Simulation summary

r²SCAN-L gives SnGeSe2S in P21 (remark: doubtful: it includes the strain energy of another functional's geometry) a ΔH_mix relative to SnGeSe3 (P21/c) and SnGeS3 (P21/c) of 4.351 meV atom⁻¹.